Simulation summary

At the HSE06 hybrid DFT level, Be on Al's site next to Zn on Al's site in wurtzite AlN in P63mc (charge +1, spin 3/2, about Cs symmetry, nucleus: Al with 4 N at 1.87 to 1.92 Å, 3.79 Å from the atom with the most spin, mean of 2 alike) (remark: a lower, rearranged state exists; a state with opposed spins is lower; the ground state is unsure) shows a quadrupole coupling constant C_Q(²⁷Al) of 4.11 MHz, a nuclear quadrupole coupling asymmetry η of 0.58, a Voronoi spin population of the atom of -0.003 electrons, a net s-electron spin within the atom's projector augmented-wave sphere of -0.003 electrons, a net p-electron spin within the atom's projector augmented-wave sphere of -0.004 electrons and a d-projected spin magnetization within the atom's PAW sphere of 0.003 electrons.